Computed values

Calculations on MgZnO$_2$ (Pmc21) with 12.5% of the Zn sites occupied by Ce (2.6×10²¹ cm⁻³) (chemically ordered alloy, periodic neutral impurities, r2SCAN lattice of the undoped host, spin-orbit coupling neglected) with TASK on r2SCAN geometries (remark: not checked against measurements; its carriers are neither clearly free nor bound) yield a mean energy of the second-lowest majority-spin Ce f level in the conduction band (above the valence band edge) of 5.89 eV, a bottom of the second-lowest majority-spin Ce f level in the conduction band (above the valence band edge) of 5.49 eV, a top of the second-lowest majority-spin Ce f level in the conduction band (above the valence band edge) of 7.17 eV, a filling of the second-lowest majority-spin Ce f level in the conduction band of 0.0 % and a share on Ce of the second-lowest majority-spin Ce f level in the conduction band of 90 %. Calculations on the Ia-3 phase of In$_2$O$_3$ in which cerium substitutes for 6.25% of the indium atoms (1.9×10²¹ dopants per cm³) (neutral dopant in a periodic supercell, site coordinated by 6 O, undoped r2SCAN lattice parameters, site symmetry 2, without SOC) with r²SCAN (remark: not checked against measurements; another form is close in energy, and other methods may prefer it; dopant states pin the Fermi level, so the carrier count is an estimate) yield a mean energy of the second-lowest majority-spin Ce f level in the conduction band (above the valence band edge) of 4.22 eV, a bottom of the second-lowest majority-spin Ce f level in the conduction band (above the valence band edge) of 3.91 eV, a top of the second-lowest majority-spin Ce f level in the conduction band (above the valence band edge) of 4.64 eV, a filling of the second-lowest majority-spin Ce f level in the conduction band of 0.0 % and a share on Ce of the second-lowest majority-spin Ce f level in the conduction band of 89 %.